First-principles data

LAK on r2SCAN geometries run on InGaZnO4 with an amorphous structure, O atom (bonded to 2 In and 1 Zn; 3.72 Å from the defect) at an O vacancy holding one H (charge +1; as H on metal; the missing O was bonded to 1 In, 1 Ga and 1 Zn; nearest metals Ga at 2.0 Å, Zn at 2.0 Å, In at 2.5 Å, Zn at 3.2 Å and In at 3.4 Å) (remark: such values missed their lab check; a learned potential made the glass) finished: ¹⁷O C_Q = 4.51 MHz